Simulation summary

- interstitial oxygen near the interface between amorphous HfO2 and the underlying amorphous InGaZnO4, 1.1 Å into the amorphous InGaZnO4 layer from interface #1, charge-+2 geometry bonded to 1 Hf + 1 O + 1 Zn, charge--2 geometry bonded to 2 In + 1 Zn: DFT-HSE06 (remark: one site in one model; a metastable level; includes a wider rearrangement of the stack; the defect moves or rebonds away from this site; not converged with the cell's size; this method missed its lab check) separation between the amorphous InGaZnO4 conduction-band edge and the 0/-1 trap level, E_C − E_t 1.47 eV, trap energy E_T − E_V for the 0/-1 transition, with respect to the a-HfO2 valence band 0.89 eV, separation between the amorphous HfO2 conduction-band edge and the 0/-1 trap level, E_C − E_t 4.66 eV
- HfO4Zr (space group #7), Al at the Zr position complexed with La at the Hf position, polar orthorhombic phase, Hf and Zr in alternate (001) planes, charge -1, spin 1/2, about C1 symmetry, nucleus: Al with 5 O at 1.84 to 1.99 Å, part of the defect, 1.88 Å from the atom with the most spin: r2SCAN on HSE06 geometries (remark: this charge is never the stable one; the isotropic part lacks core polarization) a_iso(²⁷Al) -9.87 MHz, ²⁷Al dipolar hyperfine coupling b (A_∥ = a_iso + 2b) 0.93 MHz
- InP (space group #216), ordered alloy formed by replacing 1 out of every 8 In atoms with Sn, F-43m In7SnP8 cell, zero net charge, [111] tensile loading, transverse and shear stresses relaxed: DFT-r2SCAN (remark: not checked against measurements; earlier instabilities weren't tested) ideal tensile strength (ITS, first local maximum in true stress) 11.3 GPa, engineering strain at the peak of the tensile stress–strain curve 17.5 %, relative change in theoretical tensile strength σ_th vs. the pure host -10.6 %
- reaction Ru(Me-amd)2(CO)2* → Ru(Me-amd)2(CO)* + CO* on Ru(0001) precovered with 15.7 Zn per nm², 1.59 nm² cell, Me-amd: N,N'-dimethylacetamidinate: r2SCAN+rVV10//rev-vdW-DF2 (remark: the same calculation in rev-vdW-DF2 missed its lab check on clean surfaces' barriers; the clean surface was searched harder than the layer; it binds differently on the clean surface) transition-state energy relative to that on the clean surface, both referenced to the gas phase 5.36 eV
- 4H-SiC (space group P63mc), Mg on Si's site next to Sc on Si's site, in its lowest form at each charge: DD-r2SCAN (remark: the spin is unsure; not checked against measurements) relaxation volume for q = -1, E_F at the VBM 16.7 Å^3, defect relaxation volume in charge state -1 at E_F = E_CBM 16.2 Å^3, biaxial strain coefficient of the formation energy ((001) plane, tensile strain positive) in charge state -1, Fermi energy at the valence-band maximum -493 meV/%, rate of change of the formation energy with uniaxial-stress tensile strain along [100], q = -1, Fermi energy at the valence band edge, lowest value over orientations -226 meV/%, max. dE_f/dε over orientations (uniaxial stress ∥ [100], tensile ε > 0, q = -1, E_F = E_VBM) -169 meV/%
- 4H-SiC (P63mc) with Mn on 6.25% of the C sites (3.0×10²¹ cm⁻³), periodic array of neutral dopants, site beside 4 Si (hexagonal), at the undoped r2SCAN lattice, site symmetry m, no spin-orbit coupling: TASK on r2SCAN geometries (remark: not checked against measurements; another form is close in energy, and other methods may prefer it) calculated mean energy of the third-lowest majority-spin impurity band in the gap above the valence band edge 0.930 eV, calculated bottom of the third-lowest majority-spin impurity band in the gap (above the valence band edge) 0.64 eV, calculated top of the third-lowest majority-spin impurity band in the gap (above the valence band edge) 1.12 eV, electron filling of the third-lowest in-gap impurity band in the majority-spin channel 100 %, share on Mn of the third-lowest majority-spin impurity band in the gap 81 %, share on Mn's neighbors of the third-lowest majority-spin impurity band in the gap 6 %
- ZB AsGa, N at the As position complexed with S at the As position, charge 0, spin 1/2, about Cs symmetry, nucleus: Ga with 4 As at 2.45 to 2.47 Å, 4.36 Å from the atom with the most spin, mean of 2 alike: DFT-HSE06 (remark: this charge is never the stable one; probably depends on the cell's size; the isotropic part lacks core polarization) principal value of A(⁶⁹Ga) closest to zero 85.7 MHz, intermediate-magnitude principal value of the ⁶⁹Ga hyperfine tensor 87.3 MHz, principal value of A(⁶⁹Ga) with the greatest magnitude 94.8 MHz
- hydroxylated rutile SnO2(110) with 4.7 terminal and 4.7 bridging OH per nm², C atom (in C2H3O2; bonded to 3 H and C) of the adsorbed product of the step OH* + AcOH → OAc* + H2O, surface concentration Γ = 0.78 nm⁻²: r2SCAN+rVV10 (remark: the product may have lower forms) bond distance R(C–H) 1.09 angstrom, r(C-C) 1.50 angstrom, vertical offset Δz from the highest non-H atom of the pre-adsorption surface 2.3 angstrom
- amorphous In-Ga-Zn oxide (In:Ga:Zn = 3:2:1), Ga atom (bonded to 5 O; 3.70 Å from the defect) at an O vacancy holding one H (charge +1; as H on metal; the missing O was bonded to 2 In, 1 Ga and 1 Zn; nearest metals Ga at 1.9 Å, Zn at 2.1 Å, In at 2.3 Å, In at 2.7 Å and In at 3.2 Å): DFT-r2SCAN (remark: such values missed their lab check; a learned potential made the glass) ⁷¹Ga quadrupole coupling C_Q (eQV_zz/h) 26.3 MHz, η_Q 0.56
- gas-phase formation of WBrCl4 and HCl from WCl5 and HBr by protonolysis: ωB97M-V//ωB97X-D3(BJ) Eckart κ(T) for the highest transition state at T = 100 °C 1.3, Eckart κ(T) for the highest transition state at T = 200 °C 1.2, Eckart κ(T) for the highest transition state at T = 300 °C 1.1, Eckart κ(T) for the highest transition state at T = 400 °C 1.1
- Al2O3/4H-SiC(0001), Al atom (bonded to 3 O at 1.83 to 1.84 Å and 1 Al at 2.74 Å; 1.6 Å from the defect's centre; 4.3 Å into the amorphous Al2O3 from the interface at the Si face (0001) of 4H-SiC) at an O vacancy (charge 0; 2.9 Å into the amorphous Al2O3 from the interface at the Si face (0001) of 4H-SiC) in a stack: HSE06 ΔSCF (remark: atoms' shifts narrowly missed their lab check; one small model of the interface; the frozen core made Al's shifts 12% off in test molecules) Al 2p core-level shift with respect to the mean binding energy in the interior of a-Al2O3 without the defect -1.11 eV
- thermal ALD of TiSi2 on Si/Ti-terminated C54-TiSi2(131) (axes a < b < c) from Ti(N(CH3)2)3Cp, then Si2H6, doses: 10 Pa for 2 s then 100 Pa for 10 s, with 5 s purges: a mean-field microkinetic model on r2SCAN+rVV10//rev-vdW-DF2 (worse than guessing on published processes) (remark: this model missed its lab check; the precursor already loosens a ligand as it lands; the model has no sink for the precursor's carbon, so any that stays limits growth; saturation is unsure, as dense layers rebuild the surface; no growth of TiSi2, with solid SiC favoured; that may be false, as this functional puts deposition too far uphill) net Si loading per cycle at T = 400 °C 0.00 atoms/nm², net Ti loading per cycle at T = 400 °C 0.00 atoms/nm²
- Ga2O3 with an amorphous structure, Ga atom (bonded to 4 O at 1.80 to 1.83 Å), quenched, defect-free, sample ID 7: HSE06 on r2SCAN geometries (remark: such values missed their lab check; a learned potential made the glass) ⁷¹Ga quadrupole coupling C_Q (eQV_zz/h) 13.8 MHz
- (10-10)-oriented GaN with one Ga–OH bond per surface Ga and one N–H bond per surface N, etch step *Ga + *NH + HF(g) + NH3(g) → *Ga-F + *NH-H + NH3(g) (HF splitting its H-F bond over Ga and NH, with NH3 as the proton's relay), simulation cell of 0.99 nm²: HSE06-D3(BJ)//r2SCAN+rVV10 calculated thin-slab energy gap before the reaction step, taking surface states into account 3.84 eV, slab HOMO energy vs. vacuum before the reaction step -7.14 eV, pre-reaction lowest unoccupied energy level of the slab with respect to vacuum -3.30 eV
- amorphous In-Ga-Zn-O (In:Ga:Zn = 5:1:3), Zn atom (bonded to 5 O; 2.69 Å from the defect) at interstitial H (charge -1; as H on metal; nearest metals In at 1.8 Å, In at 2.0 Å, Zn at 2.5 Å, Zn at 2.7 Å and In at 2.9 Å): LAK on r2SCAN geometries (remark: such values missed their lab check; a learned potential made the glass; usually not the lowest form at this charge) ⁶⁷Zn C_Q -14.5 MHz
- an O vacancy near the interface of Al2SiO5 on GaN(0001), 4.8 Å into the amorphous Al2SiO5 from interface 2, the N face, (000-1), of GaN against Al2SiO5, at a site bonded to 3 Al, Fermi level at the VBM of GaN, against O2 molecules: DFT-r2SCAN (remark: one site in one model; includes a wider rearrangement of the stack; not converged with the cell's size; a lower structure may be missing; not checked against measurements) ΔE_f, charge state +2 -0.51 eV